barium nickel fluoride (BaNiF₄) in Cmc2₁, no. 36, neutral vacant Ni site (Va_Ni), Ni-rich | r²SCAN+U | energy of formation 6.18 eV
α-BaZn2As2 in Pnma, neutral Zn vacancy, site 4c at 0.1 0.25 0.05, Zn-rich | r2SCAN meta-GGA | energy of formation 1.16 eV
BaV₃O₈ in P2₁/m, no. 11, neutral vacant Ba site (Va_Ba), Ba-rich | r²SCAN+U | energy of formation 8.08 eV
rhombohedral Sb in R-3m, neutral Sb vacancy, Sb-rich | r²SCAN+rVV10 | energy of formation 1.41 eV; vs expt.: Sb (rhombohedral, R-3m): vacancy formation energy = 1.4 eV
Mg₃MoN₄ in Pmn2₁, no. 31, neutral vacant Mo site (Va_Mo), Mo-rich | r2SCAN meta-GGA | energy of formation 8.75 eV
CaSn in Cmcm, no. 63, neutral vacant Sn site (Va_Sn), Sn-rich | r2SCAN meta-GGA | energy of formation 1.73 eV
SrPdGa3 in Cmcm, neutral Ga vacancy, site 4c at 0 0.66 0.25, Ga-rich | r2SCAN meta-GGA | energy of formation 1.51 eV
WPt₆Cu₅ in Cmmm, no. 65, neutral vacant Pt site (Va_Pt), site 8n at 0 0.17 0.25, Pt-rich | r2SCAN meta-GGA (remark: ends as Cu on Pt's site beside a vacancy of Cu) | energy of formation 1.52 eV
CaCu₃Ir₄O₁₂ in Im3̄, no. 204, neutral vacant Cu site (Va_Cu), Cu-rich | r2SCAN meta-GGA | energy of formation 1.97 eV
Hf₂Zn in I4/mmm, no. 139, neutral vacant Hf site (Va_Hf), Hf-rich | r2SCAN meta-GGA (remark: ends as Zn on Hf's site beside a vacancy of Zn) | energy of formation 2.28 eV
Ag₂B₂SeS₃ in C2, no. 5, neutral vacant Se site (Va_Se), Se-rich | r2SCAN meta-GGA (remark: ends as Ag on Se's site beside a vacancy of Ag) | energy of formation 2.07 eV
La₃Au₃Sb₄ in I4̄3d, no. 220, neutral vacant Au site (Va_Au), Au-rich | r²SCAN+rVV10 | energy of formation 1.04 eV
TiSe₅ in Cmcm, no. 63, neutral vacant Se site (Va_Se), site 8f at 0 0.43 0.65, Se-rich | r²SCAN+rVV10 | energy of formation 0.76 eV
Ir2CuAl4 in R-3m, neutral Ir vacancy, Ir-rich | r2SCAN meta-GGA | energy of formation 2.91 eV
ThMoB₄ in Cmmm, no. 65, neutral vacant B site (Va_B), site 4h at 0.13 0 0.5, B-rich | r2SCAN meta-GGA | energy of formation 2.60 eV
Mn₇C₃ in Pnma, no. 62, neutral vacant C site (Va_C), site 8d at 0.05 0.03 0.86, C-rich | r2SCAN meta-GGA | energy of formation 0.50 eV